Calculated properties

HISS run on V₄N₃(100) slab (space group I4/mmm, no. 139), film thickness 6.1 Å finished: DOS near E_F (about ±0.2 eV) = 0.453 states/eV per atom
r2SCAN+D3(BJ)-ATM run on MoIr(110) slab (space group P4/mmm, no. 123), film thickness 9.7 Å finished: DOS near E_F (about ±0.2 eV) = 0.879 states/eV per atom
DFT-HSE06 run on Mn₃Fe(100) slab (space group I4/mmm, no. 139), film thickness 3.5 Å finished: DOS near E_F (about ±0.2 eV) = 0.319 states/eV per atom, spin polarisation near the Fermi level = -0.93 %, largest atomic spin magnetic moment = 4.057 Bohr magnetons
DFT-PBEsol run on Ni3Sb (space group Pm-3m), (111) surface, 8.5 Å film finished: DOS near E_F (about ±0.2 eV) = 0.720 states/eV per atom
DFT-PBEsol run on Ti₂Mo₂CN (space group Imm2, no. 44) finished: DOS near E_F (about ±0.2 eV) = 0.839 states/eV per atom
DFT (LDA) run on Mg₅Zn(110) slab (space group P4/mmm, no. 123), film thickness 11.2 Å finished: DOS near E_F (about ±0.2 eV) = 0.519 states/eV per atom
DFT-PBEsol run on AgIn4 (space group I4/m), (100) surface, 6.9 Å film (remark: doubtful) finished: DOS near E_F (about ±0.2 eV) = 0.483 states/eV per atom
MS-B86bl run on BaLa₃(112̄0) slab (space group R3̄m, no. 166), film thickness 11.2 Å finished: DOS near E_F (about ±0.2 eV) = 1.734 states/eV per atom
DFT-PBEsol run on SrCaNi3 (space group P3m1) finished: DOS near E_F (about ±0.2 eV) = 0.867 states/eV per atom, shear modulus (VRH average) = 21.24 GPa, Young's modulus E in the Hill approximation = 54.57 GPa, c11 = 131.1 GPa, c12 = 42.66 GPa, c13 = 8.15 GPa
DFT-r2SCAN run on Nb2MnSi2 (space group P4/mbm), (100) surface, 6.3 Å film (remark: not the ground state) finished: DOS near E_F (about ±0.2 eV) = 0.690 states/eV per atom, spin polarisation near the Fermi level = -23.98 %, largest atomic spin magnetic moment = 3.671 Bohr magnetons
DFT (LDA) run on MgRhCoSi (space group F-43m), (110) surface, 6.2 Å film finished: DOS near E_F (about ±0.2 eV) = 0.704 states/eV per atom
r2SCAN+SOC run on Zr2S3 (space group C2/m) finished: DOS near E_F (about ±0.2 eV) = 0.472 states/eV per atom
BEEF-vdW run on ScMnGe(001) slab (space group P4/nmm, no. 129), film thickness 13.4 Å finished: DOS near E_F (about ±0.2 eV) = 0.520 states/eV per atom, spin polarisation near the Fermi level = -32.13 %, largest atomic spin magnetic moment = 2.103 Bohr magnetons
MS-B86bl run on Ti3Nb3Ge2Si (space group P-62m), (10-10) surface, 11.8 Å film finished: DOS near E_F (about ±0.2 eV) = 0.706 states/eV per atom
DFT-HSE06 run on Nb7Ir6 (space group R-3m), (10-11) surface, 13.4 Å film finished: DOS near E_F (about ±0.2 eV) = 0.770 states/eV per atom
DFT-PBEsol run on MgRuGa, (110)-oriented film, approximately 14 Å thick finished: DOS near E_F (about ±0.2 eV) = 0.601 states/eV per atom